Calculated properties

Q: What does r2SCAN+U, with Eu²⁺ and U = 5 eV give for Br1 Eu1 F1 (R-3m, rhombohedral)?
A: The bottom of the unoccupied 4f states (r2SCAN+U) is 12.3 eV and the energy position of the topmost occupied 4f state from r²SCAN+U is 1.8 eV.

Q: What does r2SCAN+U, with Eu²⁺ and U = 5 eV give for Eu1 Ge1 Li2 S4 (I-42m, tetragonal)?
A: The bottom of the unoccupied 4f states (r2SCAN+U) is 10.8 eV and the energy position of the topmost occupied 4f state from r²SCAN+U is 0.3 eV.

Q: What does r2SCAN+U, with Eu²⁺ and U = 5 eV give for SrEu4O5 (I4/m)?
A: The bottom of the unoccupied 4f states (r2SCAN+U) is 12.6 eV and the energy position of the topmost occupied 4f state from r²SCAN+U is 2.3 eV.

Task: estimate the r2SCAN+U, with Eu²⁺ and U = 5 eV result for Eu1 H1 I1 (P4/nmm, tetragonal).
Answer: bottom of the unoccupied 4f states (r2SCAN+U) 10.7 eV and energy position of the topmost occupied 4f state from r²SCAN+U 0.4 eV

Q: What does r2SCAN+U, with Eu²⁺ and U = 5 eV give for SrEuTe2 (R-3m)?
A: The bottom of the unoccupied 4f states (r2SCAN+U) is 9.5 eV and the energy position of the topmost occupied 4f state from r²SCAN+U is -0.7 eV.

Q: What does r2SCAN+U, with Eu²⁺ and U = 5 eV give for Eu1 Li1 P1 (P6$_{3}$/mmc, hexagonal)?
A: The bottom of the unoccupied 4f states (r2SCAN+U) is 8.9 eV and the energy position of the topmost occupied 4f state from r²SCAN+U is -1.3 eV.

Task: estimate the r2SCAN+U, with Eu²⁺ and U = 5 eV result for B2 Eu1 H2 O3 (P31m, trigonal).
Answer: bottom of the unoccupied 4f states (r2SCAN+U) 12.2 eV and energy position of the topmost occupied 4f state from r²SCAN+U 1.4 eV

Task: estimate the r2SCAN+U, with Eu²⁺ and U = 5 eV result for EuWO4 (I41/a).
Answer: bottom of the unoccupied 4f states (r2SCAN+U) 13.6 eV and energy position of the topmost occupied 4f state from r²SCAN+U 2.9 eV